At the RPBE on r2SCAN geometries level, Cr migration by the interstitial mechanism in CoSi2 (Fm-3m) shows a Cr magnetic moment at the saddle point of 1.95 Bohr magnetons.